Compound, Space group, System, Method, Remark, Result
Ga₃AlP₄, No. 215, "gallium-site rhenium (ReGa), an ordered alloy", DFT-HSE06, a charge may not be stable, highest thermodynamically stable charge state 2 e
luzonite Ga3AlAs4, P-43m, "interstitial B, an ordered alloy, with the pure elements as reservoirs", r2SCAN with HSE06 band edges, a lower state may be missing; not checked against measurements, formation energy with the Fermi level at midgap 3.97 eV; preferred defect charge q with the electron chemical potential at mid-gap 1 e
amorphous Ga-Zn oxide (Ga:Zn = 5:1), -, "O atom (bonded to 2 Ga and 2 Zn; 3.74 Å from the defect) at interstitial H (charge -1; as H on metal; nearest metals Zn at 1.7 Å, Ga at 1.7 Å, Zn at 2.8 Å, Ga at 3.1 Å and Ga at 3.1 Å)", DFT-r2SCAN, "not checked against measurements; a learned potential made the glass; usually not the lowest form at this charge; without the cell's charged background, about 0.2 eV higher per unit of positive charge; with the core hole its sign may differ", "O 1s binding energy shift in the initial-state approximation, relative to the O mean in the pristine film 0.22 eV; O 1s binding energy shift in the initial-state approximation, relative to the same atom without the defect -0.18 eV"
α-quartz silicon(IV) oxide, -, "lithium-carbon pair (Liᵢ–C_O), net spin 1 μB at charge +2 and 2 μB at charge +1, in a metastable form at charge +2", HISS, one charge is never the lowest (negative U); it has rearranged away from the named sites; the pair isn't bound at some charges, mass-weighted lattice relaxation ΔQ between the +2 and +1 charge states 5.77 amu^½ Å; ΔR_max between charge states +2 and +1 1.75 Å
crystalline ZrF₄, C2/c, etch reaction ZrF4(s) + Hacnac(g) → ZrF3(acnac)(g) + HF(g) (acnac = 4-iminopent-2-en-2-olate), rev-vdW-DF2//r2SCAN+rVV10, only r2SCAN+rVV10 has a lab check's verdict, ΔE_overall per atom removed 1.83 eV
the gas-phase abstraction Cu(P(CH3)3)(acac) + NH2 → Cu(CH3C(O)CHC(CH2)O)(P(CH3)3) + NH3, -, acac: acetylacetonate, transition-state theory with Eckart tunneling on ωB97M-V//ωB97X-D3(BJ), not checked against measurements, log₁₀[k∞(100 °C)/(cm³ molec⁻¹ s⁻¹)] -16.6; log₁₀[k∞(200 °C)/(cm³ molec⁻¹ s⁻¹)] -16.0; log₁₀[k∞(300 °C)/(cm³ molec⁻¹ s⁻¹)] -15.6; log₁₀[k∞(400 °C)/(cm³ molec⁻¹ s⁻¹)] -15.2
4H-carborundum, No. 186, "sulfur-nitrogen pair (SC–NC), 4H polytype, charge 0, spin 1/2, on the hexagonal site of C and the quasi-cubic site of C, about Cs symmetry, nucleus: C with 4 Si at 1.89 to 1.90 Å, 3.56 Å from the atom with the most spin", r2SCAN on HSE06 geometries, probably depends on the cell's size, spin-up minus spin-down electron count in the atom's Voronoi cell 0.006 electrons
SiH2I adsorbed on Co/Si-terminated CoSi(100) precovered with 3.4 CH2CHCH2 per nm², -, 1.17 nm² cell, RPBE//rev-vdW-DF2, "the same calculation in rev-vdW-DF2 missed its lab check on clean surfaces; the layer rearranges into a higher form than its reference, and a lower one may exist", "formation energy referenced to gas-phase SiH₄, HI and H₂ -0.52 eV; change in adsorption energy relative to the clean surface (positive = weaker binding) 1.26 eV"
β-PbF₂(111) slab, -, "ligand transfer F* + SiHCl(CH3)2 → Cl* + SiHF(CH3)2, which hands Cl to a top Pb atom (originally bonded to 7 F), 1.35 nm² cell", r2SCAN+rVV10, -, "Cl-Pb separation at the saddle point (bond formed in the reaction) 2.93 Å; Si-F separation at the saddle point (bond formed in the reaction) 1.81 Å; interatomic Si-Cl distance in the activated complex (bond cleaved by the reaction) 2.29 Å; interatomic F-Pb distance in the activated complex (bond cleaved by the reaction) 2.74 Å; lower bound on ν‡, the imaginary frequency at the saddle point 72 cm^-1"
amorphous In-Ga-Zn oxide (In:Ga:Zn = 1:4:1), -, "O atom (bonded to 2 Ga and 1 Zn; 2.28 Å from the defect) at an O vacancy with one H 3.1 Å away (charge -1; as H on metal; the missing O was bonded to 3 Ga; the metals nearest to the vacant site are Ga at 1.6 Å, Ga at 2.3 Å, Ga at 2.6 Å, Ga at 3.0 Å and Zn at 3.2 Å)", DFT-r2SCAN, "such values missed their lab check; a learned potential made the glass; it may ionize in a larger cell; metals trap two of the electrons, and in HSE06 such forms are almost never as stable as charge +1; includes a lasting rearrangement of the glass", ¹⁷O NMR quadrupolar coupling parameter C_Q 5.15 MHz; quadrupolar asymmetry parameter ηQ 0.69
"aqueous reaction Si(NH₂)₂F-NHSiH₃ + HF₂⁻ (Si–N scission, SiN_x cluster model)", -, "6 further explicit waters, etchant at 1 mol/L, associative path", ωB97M-V/C-PCM//B3LYP-D4, this method missed its lab check, "ΔG(INT3, adduct) vs. separated reactants at 25 °C -33.9 kJ/mol; free energy of TS4 (2 hydrogen transfers) relative to the isolated reactants at 25 °C 11.6 kJ/mol; Gibbs free energy of the fourth intermediate (adduct) relative to the separated reactants at 25 °C -4.1 kJ/mol; ΔG of TS5 (Si–N cleavage) vs. separated reactants at 25 °C 10.9 kJ/mol"
first intermediate in the aqueous cleavage of the Si-Si bond of SiH2F-SiH3 (a cluster model of silicon) by F⁻ with NH4⁺, -, "3 further explicit waters, etchant at 1 mol/L, its parts already together, associative path; at this point: adduct", B3LYP-D4/C-PCM, -, length of the Si–Si bond to the leaving group 2.355 Å
a Si dangling bond (backed by two Si and one O) with added SH near the interface of HfO2 on Si(001), -, "0.6 Å into the Si from interface 2, the lower (001) face of Si against HfO2", DFT-HSE06, "one site in one model; the site was built around H, so may be tight; a lower structure may be missing; the passivant also bonds to other atoms; not checked against measurements", "passivation reaction energy (negative if exothermic) exchanging atoms with orthorhombic S8 and H2 molecules (Fermi level at mid-gap of Si) -1.86 eV; reaction energy ΔE of defect + H₂S → passivated defect + 1/2 H₂ (Fermi level at Si midgap, negative when exothermic) -1.43 eV"
GaN (gallium mononitride), -, "beryllium-boron pair (BeGa–BGa), net spin 1 μB at charge 0 and 0 μB at charge -1", DFT-HSE06, the pair isn't bound at some charges, mass-weighted lattice relaxation ΔQ between the 0 and -1 charge states 2.70 amu^½ Å; ΔR_max between charge states 0 and -1 0.47 Å
GaP (gallium monophosphide), -, "gallium-site iridium (IrGa), net spin 0 μB at charge +2 and 1 μB at charge +1", DD-r2SCAN, such values missed their lab check, "ΔE_rel at q = +2, initial geometry q = +1 0.17 eV; Huang–Rhys factor in charge state +2, starting from the geometry of charge state +1 8.9; accepting-mode phonon energy ħΩ for charge state +2, along the +2/+1 configuration coordinate 18 meV; ΔE_rel at q = +1, initial geometry q = +2 0.19 eV; Huang–Rhys factor in charge state +1, starting from the geometry of charge state +2 9.2; accepting-mode phonon energy ħΩ for charge state +1, along the +2/+1 configuration coordinate 19 meV"
gaseous BCl2(OSiMe3), -, name: dichloro(trimethylsiloxy)borane, G0W0@ωB97X-D3(BJ)//ωB97X-D3(BJ), -, "binding energy of occupied level 7, counted from the highest, with levels of like energy grouped 12.6 eV; binding energy of occupied level 8, counted from the highest, with levels of like energy grouped 14.0 eV; binding energy of occupied level 9, counted from the highest, with levels of like energy grouped 14.5 eV; binding energy of occupied level 10, counted from the highest, with levels of like energy grouped 14.7 eV; binding energy of occupied level 11, counted from the highest, with levels of like energy grouped 15.0 eV; binding energy of occupied level 12, counted from the highest, with levels of like energy grouped 15.2 eV"
ferroelectric orthorhombic hafnium(IV) oxide, -, "yttrium-lanthanum pair (YHf–LaHf), charge -1, spin 1/2, about C1 symmetry, nucleus: O with 3 Hf at 2.11 to 2.24 Å and 1 La at 2.43 Å, 4.59 Å from the atom with the most spin", DFT-HSE06, this charge is never the stable one; the electron may be partly the host's own, "Fermi contact hyperfine coupling a_iso of ¹⁷O -3.49 MHz; axial component of the ¹⁷O hyperfine tensor, (A∥ − A_iso)/2 -2.60 MHz; ¹⁷O quadrupolar coupling constant CQ -1.61 MHz; electric field gradient asymmetry parameter 0.87; spin-up minus spin-down electron count in the atom's Voronoi cell 0.014 electrons; l = 0 projected spin population in the atom's PAW sphere 0.001 electrons"
"SiI₂CH₃(ads) → CH₃(ads) + SiI₂(ads) on HfSi(210) (Si termination, cell axes b < c < a)", -, -, r2SCAN+rVV10//rev-vdW-DF2, not checked against measurements, ΔE_rxn (species adsorbed separately) 0.71 eV
"substitutionally doped TiO₂ (α-PbO₂ prototype, 16 formula units) with Sc occupying 1 of the Ti sites and Cl occupying 1 of the O sites", -, "lowest arrangement found, stress-free", r2SCAN+rVV10, this method missed its lab check; the rutile cell can't hold a distortion that may lower it; these methods wrongly put other TiO2 phases below rutile; the α-PbO2-type cell's phonons weren't tested, energy with the rutile phase taken as zero -4.2 meV per formula unit
H_i close to the Si(111)–Si₃N₄ boundary, -, "5.8 Å into the Si from interface 1, bonded to 2 Si at charge +1, bonded to 1 Si at charge -1", DFT-HSE06, one site in one model; a metastable level; this method missed its lab check, "E(0/-1) − EV, with EV of amorphous Si₃N₄ 2.22 eV; depth of the (0/-1) defect level below the conduction band edge of amorphous Si₃N₄ 2.22 eV"
dissociation of adsorbed Al(CH₃CH(CH₂)CH₃)Cl into adsorbed AlCl and adsorbed CH₃CH(CH₂)CH₃ on Al-terminated D023-ZrAl₃(110), -, -, optB88-vdW//rev-vdW-DF2, the same calculation in rev-vdW-DF2 missed its lab check, barrier height from the adsorbed reactant to the transition state 0.59 eV
S_Sc at the CSL interface between Al₃Sc(111) and wurtzite AlN(000-1) with N termination of the AlN, -, "one solute atom per 1.16 nm², matched at 4:13 surface cells, rotated by 13.9°, AlN strained by 3.2% and 3.2%", DFT-r2SCAN, "this method missed its lab check; an idealized interface, with no sites tried inside the AlN; the conductor would break within itself first; the fracture surfaces are metastable; includes a transfer of charge that parted faces wouldn't have", "ΔW_sep per solute atom (Rice-Wang), solute on the AlN fracture surface, negative for embrittlement 0.55 eV; solute-induced change in the work of separation per unit area, with the solute left on the AlN fracture surface 0.08 J/m^2"
clean GaSb(110) surface, -, "neutral Ge atom on Ga's site, 1.58 nm² cell", RPBE//r2SCAN+rVV10, r2SCAN+rVV10 missed its lab check, "segregation energy from the 6th layer to the outermost layer, negative when segregation is favoured -0.45 eV; E_seg(6→2), negative = favourable -0.09 eV; E_seg(6→3), negative = favourable -0.11 eV; E_seg(6→4), negative = favourable -0.02 eV"
vertically stacked bilayer of HfSSe over ZrS₂ (HfSSe ordered S-Hf-Se from below) at the midway point between AbC AbC and AbC BcA stacking, -, "sites lettered from the bottom, anions in capitals, strained to a common lattice", HSE06-D3(BJ) on r2SCAN+rVV10 geometries, "not checked against measurements; sensitive to the layer spacing, which this method didn't relax", E_rel (reference: AbC AbC stacking) 34.79 meV per unit cell
clean GaAs(110) surface, -, "reaction PH3(g) → PH2* + H* (dissociative adsorption; PH2 goes to the Ga atom and H to the As atom) at two top atoms that face each other across a trough (bare Ga and bare As), 1.35 nm² cell", rev-vdW-DF2//r2SCAN+rVV10, not checked against measurements, "energy of adsorption before reaction, with negative values for bound states -0.65 eV; product energy referenced to the separated reactants -0.16 eV"
a-InGaZnO (In:Ga:Zn = 3:1:1), -, "O atom (bonded to 2 In and 2 Zn; 2.36 Å from the defect) at an O vacancy holding one H (charge -1; as H on metal; the missing O was bonded to 2 In and 2 Zn; nearest metals Zn at 1.7 Å, In at 1.9 Å, Zn at 2.2 Å, In at 2.4 Å and Zn at 3.3 Å)", DFT-r2SCAN, "not checked against measurements; a learned potential made the glass; it may ionize in a larger cell; metals trap two of the electrons, and in HSE06 such forms are almost never as stable as charge +1; without the cell's charged background, about 0.2 eV higher per unit of positive charge; with the core hole its sign may differ", "O 1s binding energy shift in the initial-state approximation, relative to the O mean in the pristine film 0.08 eV; O 1s binding energy shift in the initial-state approximation, relative to the same atom without the defect -0.17 eV"
bilayer of BiTeBr (Te-Bi-Br from the bottom) on BiTeBr (Br-Bi-Te from the bottom) in AcB CbA stacking, -, "sites lettered from the bottom, anions in capitals", rev-vdW-DF2, not checked against measurements; sensitive to the choice of valence shells, interlayer spacing d (between the facing atomic planes) 3.250 Å
bare Re(0001), -, "ordered monolayer of the carboxylic acid C13H26O2 (R-COOH → RCOO* + ½ H2, R = dodecyl), 3.81 molecules per nm², 1 per cell", r2SCAN+rVV10 on rev-vdW-DF2 geometries, this kind of calculation missed its lab check; such changes were mostly too negative, work function change upon coating -1.76 eV
Si vacancy near the interface of a HfO₂/SiO₂ stack on Si(001), -, "3.0 Å into the Si from interface 1, the upper (001) face of Si against SiO2, at a site bonded to 4 Si", DFT-HSE06, one site in one model, "net spin polarization N↑ − N↓ in charge state +1 1 Bohr magnetons; shortest distance between Si atoms on opposite sides of the vacancy, charge state +1 2.85 Å; highest Hirshfeld atomic spin density, on Si, q = +1 0.55 Bohr magnetons"
Co (cobalt metal), No. 194, "C at a vacancy trap site, ferromagnetic, C next to 5 Co, including the vacancy's formation, C taken from CH4 with release of H2", r2SCAN on rescaled RPBE geometries, not checked against measurements; this functional tends to overestimate metals' moments, solution energy E_sol excluding zero-point energy 4.01 eV; E_sol incl. RPBE ZPE 3.44 eV
Al(N(CH3)2)3 adsorbed on Al-terminated RuAl(100) precovered with 1.9 tmm per nm², -, "1.61 nm² cell, tmm: trimethylenemethane", optB88-vdW//rev-vdW-DF2, the same calculation in rev-vdW-DF2 missed its lab check on clean surfaces, ΔE_ads (negative for stable adsorption) -2.45 eV; change in adsorption energy relative to the clean surface (positive = weaker binding) 0.60 eV
TaB₂ (tantalum diboride), No. 191, "interstitial fluorine diffusion, in the fastest direction, within the (001) plane, under 1 bar each of HF and H2, as if the solution stayed dilute and no compound formed", RPBE + harmonic transition-state theory on rescaled r2SCAN geometries and vibrations, "not checked against measurements; the real crystal is probably full of vacancies, unlike this ideal one", common logarithm of the permeability coefficient in atoms per metre per second at 100 °C -73.1; common logarithm of the permeability coefficient in atoms per metre per second at 400 °C -32.8; common logarithm of the permeability coefficient in atoms per metre per second at 800 °C -14.1